Calculated properties

Within r2SCAN+rVV10, a shorted thin-film capacitor of wurtzite-structured Al0.75Y0.25N(0001) with N-terminated TaN(111) as top and bottom electrodes (8 cation layers, cation-ordered alloy with the minority species in zigzag chains, rocksalt-structured TaN strained into lattice match with the film, sharp-interface monodomain model, layers indexed from the interface at the tail of P) (remark: not checked against measurements; the electrode is strained by up to 7.8%; an electrode reconstructed) is found to have an out-of-plane polar cation-anion offset in cation plane 7 of 0.57 Å and an out-of-plane polar cation-anion offset in cation plane 8 of 0.59 Å.
Within RPBE, diffusion of Ni-site Nb via Ni vacancies in B31 NiSi (path: the lowest for long-range travel along one line) (remark: not checked against measurements) is found to have a migration barrier of 1.72 eV.
Within rev-vdW-DF2, the reaction TaCl* → Ta* + Cl* on Si-terminated TaSi2(10-12) (remark: this method puts whole depositions too far uphill) is found to have a reaction energy (each species adsorbed separately) of 1.25 eV.
Within PBEsol ΔSCF on r2SCAN+rVV10 geometries, an O atom (in OH; bonded to H, and to Ti of the surface; one of 2 alike) of reacted H2O2 (split into 2 × OH (on Ti)) on TiN(111), with a full layer of O in the places of the next N, and H on one O in three (coverage 1.08 per nm²) (remark: not checked against measurements; an idealized termination; other products may be lower) is found to have a core-level O 1s binding-energy shift (relative to O bonded to H and O in gaseous H2O2, after adding the adsorbate-free surface's work function) of -5.68 eV.
Within PBEsol (partly with r2SCAN force constants) + T-matrix and Boltzmann transport, Ni on C's site in 3C-SiC (space group F-43m) (charge +2, Ni relaxed off the site, like an interstitial beside a vacancy, no free-carrier scattering, 1e20 defects/cm³) (remark: the same calculation in r2SCAN missed its lab check on dopants that give free carriers; the defect's scattering is probably a little low; may not be converged in the phonon mesh; from a small supercell, whose images affect the defect strongly) is found to have a reduction of the lattice thermal conductivity at 300 K of 67 % and an added thermal resistivity at 300 K of 4.3 m K/kW.
SrTiO3 with the perovskite structure ((001) film at +3% biaxial strain, space group Ima2) was studied in DFT (PBEsol) (remark: not checked against measurements), where its lowest zone-center optical phonon (20-atom cell, no LO-TO splitting) equals 65 cm-1 and its highest zone-center optical phonon (20-atom cell, no LO-TO splitting) equals 802 cm-1.
the bond-breaking step that turns adsorbed SiH3F into adsorbed SiH3 plus fluorine adatom on Co/Si-terminated CoSi(100) was studied in rev-vdW-DF2 (remark: not checked against measurements), where its reaction energy (each species adsorbed separately) equals -0.07 eV.
Within a collision-limit estimate on r2SCAN-D4//PBE0-D3(BJ), the gas-phase reaction [ZnMe(OAc)]2 → 2 ZnMe(OAc) (remark: not checked against measurements) is found to have a log10 of an upper bound on the high-pressure rate constant in s⁻¹ (200 °C) of 8.5, a log10 of an upper bound on the high-pressure rate constant in s⁻¹ (300 °C) of 10.3 and a log10 of an upper bound on the high-pressure rate constant in s⁻¹ (400 °C) of 11.6.
A complex of a F substitutional on N and a B substitutional on Ga in wurtzite GaN (charge +2, Cs symmetry, local vibrational mode: the 4th highest of 9) was studied in r2SCAN meta-GGA (remark: may lie within the host's longitudinal optical band), where its harmonic wavenumber equals 759 cm-1 and its harmonic wavenumber (¹⁰B in place of ¹¹B at the defect's B) equals 782 cm-1.
NiAl (CsCl structure) Σ3 (112)[1-10] STGB containing Ru substituted for Ni (GB solute coverage = 2.49 atoms nm⁻²) was studied in LAK + Landauer transport (remark: the same calculation in r2SCAN missed its lab check on pure metals' clean boundaries; may not be converged), where its specific resistance added to the clean boundary's equals 0.187 fΩ m², its specific resistance equals 0.493 fΩ m², its mean electron reflection probability equals 34.0 % and its Landauer conductance per area equals 0.6897 ×10¹⁵ S/m².
Within r2SCAN+rVV10, cubic rocksalt (B1) AlN with magnesium and hafnium substituting 12.5% and 12.5% of the cations, respectively (cell and ions relaxed to zero stress, single Al36Mg6Hf6N48 SQS cell) is found to have an effective coordination number of Al of 5.8, a mean bond length of Al of 2.047 Å, an effective coordination number of Hf of 5.9, a mean bond length of Hf of 2.138 Å, an effective coordination number of Mg of 5.9 and a mean bond length of Mg of 2.138 Å.
A Cd substitutional on Si in ordered Ge0.25Si0.75 (space group P-4m2, no. 115) (ordered alloy, Wyckoff position 2g with 2 Si and 2 Ge neighbors at an average distance of 2.38 Å) was studied in r2SCAN with HSE06 band edges (remark: a further charge may be stable; this method missed its lab check), where its highest stable charge equals 0.00 e.
MgO:Be (rock salt, 2 Be_Mg in 16 f.u.) (single quasi-random structure, (111) layer under +1% equibiaxial strain, sp. gr. P1) was studied in r2SCAN+rVV10 (remark: not checked against measurements), where its mean bond length of Be equals 1.622 Å, its shortest bond of Be equals 1.590 Å, its effective coordination number of Be equals 3, its largest displacement of Be from its ideal site equals 0.82 Å, its mean bond length of Mg equals 2.093 Å and its shortest bond of Mg equals 1.992 Å.
Within ωB97M-V//ωB97X-D3(BJ), the RuH(PF3)2⁻ + PF3 channel of dissociative attachment to RuH(PF3)3 in the gas phase (remark: not checked against measurements) is found to have a thermochemical threshold energy at 0 K of -0.55 eV.
AuCu3-type YTl3 (space group Pm-3m, no. 221) (at the r2SCAN equilibrium geometry) was studied in r2SCAN + Boltzmann transport with a constant mean free path (remark: this method missed its lab check; the mean Hall coefficient's sign depends on the scattering that is assumed; the bands' parts of the mean Hall coefficient nearly cancel, so unequal scattering could change even its sign), where its ordinary weak-field Hall coefficient at 295 K (negative if electron-like) equals 0.522 ×10⁻¹⁰ m³/C.
an O vacancy near the interface of Si4O5N2 on Si(001) (0.3 Å into the amorphous Si4O5N2 from interface 1, total charge 0, reaction: Si-Si + HF → Si-F + H-Si) was studied in RPBE + transition-state theory with a kT/h prefactor (remark: one path at one site in one model; the reactants have a lower arrangement; not checked against measurements), where its log10 of the zero-point-corrected forward rate per second (at 125 °C) equals 9.7 and its log10 of the zero-point-corrected forward rate per second (at 400 °C) equals 11.3.
The reaction O(g) → O(surface) on Si0.5Ge0.5(100) with 0.8 O atoms per nm² adsorbed onto its 2×1 phase of doubly Cl-occupied dimers (one Cl on each atom) (in-plane supercell area: 1.23 nm2) was studied in RPBE//r2SCAN+rVV10 (remark: r2SCAN+rVV10 missed its lab check on metals; a rebuilt layer, which a real surface needn't reach; one random arrangement of the alloy), where its mean reaction energy (from zero up to this coverage) equals -5.89 eV.
Within HSE06 on r2SCAN geometries, an O atom (bonded to 2 In, 1 Ga and 1 Zn; 3.94 Å from the defect) at interstitial H (charge -1; as a hydroxyl; nearest metals In at 2.7 Å, In at 2.7 Å, In at 3.0 Å, In at 3.3 Å and In at 3.5 Å) in amorphous In-Ga-Zn-O (In:Ga:Zn = 3:1:1) (remark: such values missed their lab check; a learned potential made the glass; it may ionize in a larger cell; metals trap two of the electrons, and in HSE06 such forms are almost never as stable as charge +1) is found to have a quadrupole coupling C_Q of ¹⁷O of 2.43 MHz.
Ru at the Σ5 (310)[001] symmetric tilt grain boundary in bcc Mo (substituting for Mo, 1.27 solute atoms per nm²) was studied in PBEsol + Landauer transport (remark: the same calculation in r2SCAN missed its lab check on pure metals' clean boundaries; may not be converged), where its specific resistance added to the clean boundary's equals 0.033 fΩ m², its specific resistance equals 0.671 fΩ m², its mean electron reflection probability equals 45.9 % and its Landauer conductance per area equals 0.6843 ×10¹⁵ S/m².
N occupying the oxygen site in amorphous 2:1:3 In-Ga-Zn oxide (site: O, original bond lengths: O–Zn 1.98 and 2.08 Å, O–In 2.17 and 2.22 Å) was studied in HSE06 (relaxed in HSE06) (remark: a learned potential made the glass; not checked against measurements, and a related check on crystals missed; the RPA puts such levels lower in energy; one site in one model), where its transition level below conduction band (+1/-1) equals 0.84 eV.
Within rev-vdW-DF2//r2SCAN+rVV10, the reaction GeH3* → GeH2* + H* (decomposition of an adsorbed fragment; the group's H moves to a surface Ge atom that is three or more bonds from its site, and its Ge atom bonds to a surface Ge atom that is two bonds from its site) at the two atoms of one dimer (Ge-GeH3 and Sn-H) on otherwise uncovered germanium (001) surface with 2×1 periodicity (2.56 nm² simulation cell) (remark: r2SCAN+rVV10 missed its lab check on barriers; a lower path may exist; the saddle covers only part of the step) is found to have an activation barrier of 1.03 eV.
The reaction O-H* + HfI4 → O-HfI3* + HI on Cu2O(100) with a bridging OH density of 5.6 nm⁻², as a model of the native oxide on Cu (surface cell area 1.43 nm², p = 10 Pa) was studied in transition-state theory on r2SCAN+rVV10 (remark: this method missed its lab check on sticking probabilities; includes a rearrangement of the surface; with estimated vibrations), where its log10 of the net rate per site in s⁻¹, ignoring competing reactions (150 °C) equals 0.1, its log10 of the net rate per site in s⁻¹, ignoring competing reactions (250 °C) equals 2.4, its log10 of the net rate per site in s⁻¹, ignoring competing reactions (350 °C) equals 3.7 and its log10 of the net rate per site in s⁻¹, ignoring competing reactions (450 °C) equals 3.8.
Within HSE06 hybrid DFT, an O vacancy near the interface of Hf0.5Zr0.5O2/SiO2 on Si(001) (2.2 Å into the amorphous SiO2 from interface 1, the upper (001) face of Si against SiO2, at a site bonded to 2 Si) (remark: one site in one model; one charge is only metastable; not converged with the cell's size; this method missed its lab check; includes rebonding) is found to have a vertical level above valence band of Si (charge +1 to 0) of 1.45 eV, a relaxation energy after the vertical transition (charge +1 to 0) of 2.32 eV and a mass-weighted displacement ΔQ between the charge states (+1/0) of 19.1 amu^½ Å.
Within HSE06 ΔSCF on r2SCAN geometries, a random atom in amorphous InGaZnO4 of low density (4.75 g/cm³) (defect-free) (remark: not checked against measurements; a learned potential made the glass) is found to have a core-level In 3d binding-energy shift (relative to its element's mean in the defect-free film, highest of 16 sites) of 0.43 eV, a scatter (1σ) of the core-level In 3d binding-energy shift (over 16 sites) of 0.28 eV, a core-level O 1s binding-energy shift (relative to its element's mean in the defect-free film, mean over 64 sites) of -0.04 eV, a core-level O 1s binding-energy shift (relative to its element's mean in the defect-free film, lowest of 64 sites) of -0.91 eV, a core-level O 1s binding-energy shift (relative to its element's mean in the defect-free film, highest of 64 sites) of 0.85 eV and a scatter (1σ) of the core-level O 1s binding-energy shift (over 64 sites) of 0.38 eV.
Within DFT (PBEsol), polar orthorhombic (Pca21) HfO2 with uncompensated vacancies on 3.12% of the O sites ((001) film at 0% biaxial strain, Hf32O62 cell, lowest unconstrained path found for polarization reversal in 32 formula units) (remark: not checked against measurements; a path that begins at a vacancy wasn't tried) is found to have a switching barrier of 36.5 meV per formula unit.
Within r2SCAN+rVV10 on rev-vdW-DF2 geometries, an ordered monolayer of the thiol C12H26S (R-SH → RS* + H*, R = dodecyl, H* on a surface anion) on bare m-WO3(001) surface (grafting density 3.69 molecules/nm², 2 per simulation cell) (remark: this kind of calculation missed its lab check; such changes were mostly too negative; protons moved, so the layer isn't quite the equation's product) is found to have a change in work function on coating (the step in the vacuum level, with no band bending) of -1.86 eV.
gaseous PdO2 (name: palladium dioxide) was studied in r2SCAN-D4//ωB97X-D3(BJ) (remark: the singlet is spin-contaminated, so the true gap may differ much; a ground state's spin is unsure), where its electronic energy of the singlet relative to the triplet equals 0.05 eV.
An O atom (bonded to 3 Al at 1.74 to 1.79 Å; 2.3 Å from the defect's centre; 5.2 Å into the amorphous Al2O3 from the interface) at an O vacancy (charge 0; 4.2 Å into the amorphous Al2O3 from the interface) in a stack of amorphous Al2O3 on amorphous In3GaZn2O8 was studied in PBEsol ΔSCF on HSE06 geometries (remark: atoms' shifts narrowly missed their lab check; one small model of the interface; includes this model's interface dipole), where its core-level O 1s binding-energy shift (relative to the mean line inside the amorphous In3GaZn2O8 without the defect) equals 0.99 eV, its initial-state part of the O 1s shift (relative to the mean line inside the amorphous In3GaZn2O8 without the defect) equals -0.35 eV and its final-state (screening) part of the O 1s shift (relative to the mean line inside the amorphous In3GaZn2O8 without the defect) equals 1.34 eV.
gaseous CuCl(N2) was studied in PBE0-D3(BJ), where its Cu-Cl distance (centre to ligand) equals 2.049 Å, its Cu-N distance (centre to ligand) equals 1.804 Å, its intrinsic atomic orbital charge on the central Cu equals 0.65 e and its Bader charge on the central Cu equals 0.66 e.
Within transition-state theory on rev-vdW-DF2//r2SCAN+rVV10, the reaction [C2H5O]* + HfCl4 → Cl* + [C2H5O]HfCl3 at a full inhibitor layer of ethanol (bound by EtOH → C2H5O* + ½ H2; 5.4 per nm²), less one molecule per cell, on clean Co(0001) (surface cell area 1.47 nm², p = 10 Pa) (remark: not checked against measurements; from a constrained structure, not a true saddle; other bonds change too; the reference layer relaxed to a lower form; the top may be a constrained point on the way into the layer; with estimated vibrations) is found to have a log10 of the reverse rate constant in s⁻¹ (250 °C) of -3.2.
A Ga antisite on the As site in CuAu-I ordered In0.5Ga0.5As (spin state with total moment 0 μB for defect charge 0 and 1 μB for defect charge -1) was studied in DD-r2SCAN + one-dimensional multiphonon theory with HSE06 coupling (remark: other routes probably dominate; depends on where the coupling is taken; such values missed their lab check badly, and real capture can be far faster), where its direct multiphonon capture cross-section at 300 K (electron capture at charge 0) equals 4.5e-24 cm².
An O atom (of a hydroxyl; neighbours Zn at 2.06 Å (which has 5 O), Ga at 2.11 Å (5 O), In at 2.49 Å (6 O); H at 0.970 Å; 0.97 Å from the defect) at interstitial H (charge -1; as a hydroxyl; nearest metals Zn at 2.5 Å, Ga at 2.5 Å, In at 2.7 Å, In at 2.8 Å and Ga at 3.0 Å) in amorphous In-Ga-Zn-O (In:Ga:Zn = 3:2:1) was studied in r2SCAN meta-GGA (remark: such values missed their lab check; a learned potential made the glass; metals trap two of the electrons, and in HSE06 such forms are almost never as stable as charge +1), where its quadrupole coupling C_Q of ¹⁷O equals -6.06 MHz and its field-gradient asymmetry η equals 0.53.